Simulation summary

1. S diffusion along the Σ7 (321)[-111] symmetric tilt grain boundary in fcc Rh: RPBE (remark: the same calculation in r2SCAN missed its lab check) S_Rh–V_Rh pair migration barrier along [-111] 0.88 eV, S_Rh–V_Rh pair migration barrier along [1-45] 1.16 eV, Em^[-111] (S interstitial/interstitialcy) 1.17 eV, Em^[1-45] (S interstitial/interstitialcy) 1.62 eV